HSE06 predicts that the yttrium gold aluminum oxide Y₂AuAlO₅ (No. 187) has a computed least direct gap of 3.94 eV.
r2SCAN predicts that the rubidium titanium molybdenum nitride Rb₂Ti₃₀Mo₆N₃₉ (No. 162) has a net magnetic moment of 0.00 μB per atom.
r2SCAN gives Ce₂GeSi (No. 11) a volume of 25.1 Å³ per atom.
r2SCAN gives the lead hafnium oxide Pb₃Hf₂O₁₀ (No. 60) a formation energy of -2.08 eV per atom.
r2SCAN predicts that the (103) surface plane of LaPtAuSn₂ intermetallic (No. 11) has a surface energy of 1.00 J/m².
r2SCAN gives the (112) surface plane of Hf₃Co₂CuInSb₂ (No. 44) (spin-paired calculation) (remark: may be polar) a surface energy of 1.99 J/m².
r2SCAN predicts that the (001) surface plane of WNi₅Cu₃ intermetallic (No. 59) (remark: on (001), next to Cu) has a barrier to splitting adsorbed H2O in r2SCAN of 0.81 eV, a barrier to splitting gaseous H2O in r2SCAN of 0.29 eV, an energy of H2O's fragments side by side in r2SCAN of -0.91 eV and a transition-state energy for splitting H2O in r2SCAN of 0.29 eV.
r2SCAN predicts that the (111) surface plane of calcium zirconium oxide Ca₆ZrO₈ (No. 225) has a surface energy of 1.58 J/m².
HSE06 predicts that the silver hafnium oxide Ag₂HfO₃ (No. 193) has a computed band gap of 2.62 eV.
r2SCAN predicts that the (10-10) surface plane of tungsten boride WB₄ (No. 194) has a work function of 5.37 eV.
PBEsol against the same mixture relaxed again gives C54 TiGe2 (Fddd) (compare: mixture) an energy in PBEsol above the mixture of its competing phases of -60 meV per atom.
When CuInS2 (I-42d) is measured, the density is 4.75 g/cm³ (chalcopyrite). r2SCAN predicts that chalcopyrite CuInS₂ has a density of 4.75 g/cm³, an energy above competing phases of -43 meV/atom and a cohesive energy of 3.68 eV/atom.
r2SCAN gives Ca₄GdO₄N (No. 87) a volume of 14.2 Å³ per atom.
r2SCAN gives the (010) surface plane of Sc₂Zr₃In₁₀Pb₅ intermetallic (No. 22) a surface energy of 0.67 J/m².
r2SCAN gives the scandium hafnium carbide ScHfC₂ (No. 166) a volume of 12.6 Å³ per atom.
r2SCAN+U predicts that the magnesium iron oxide Mg₄FeO₅ (No. 8) has a largest atomic moment of 3.46 μB, a magnetisation of 0.33 T and a lead of parallel spins over the best other order of -3 meV per magnetic atom.
HSE06 gives Cu2BeSiSe2S2 (P1) a volume of 18.3 Å³ per atom.
r2SCAN+rVV10 gives AgHIF (No. 36) a bulk modulus of 14 GPa.
r2SCAN gives the lithium gadolinium magnesium nitride LiGdMgN₂ (No. 156) a volume of 12.3 Å³ per atom.
r2SCAN predicts that the beryllium hafnium nitride Be₈Hf₉N₁₈ (No. 8) has a volume of 11.0 Å³ per atom.
HSE06 predicts that Ho₃Ac(OH)₁₂ (No. 8) (remark: 4f levels left out) has a computed band gap of 5.31 eV.
r2SCAN+rVV10 predicts that Mg₄Rh₂AgAuSb₄ (No. 82) has a net magnetic moment of 0.00 μB per atom.
r2SCAN predicts that the (11-2) surface of Hg2Al2S5 (C2) has a surface energy of 0.41 J/m².
r2SCAN gives the (110) surface plane of iron cobalt boride FeCoB₈ (No. 10) a surface energy of 1.76 J/m².